DFT results

When Tl4Cu3F10 (space group I4/mmm) is calculated with HSE06 hybrid DFT, the sizes of the largest moments within atomic spheres (Cu) is 0.86 μB. When Co2 Sc2 Ta1 (space group Immm, #71) is calculated with r2SCAN meta-GGA, the mean Bader basin volume (Sc) is 11.5 Å³, the mean Bader basin volume (Ta) is 21.9 Å³ and the mean Bader basin volume (Co) is 19.6 Å³.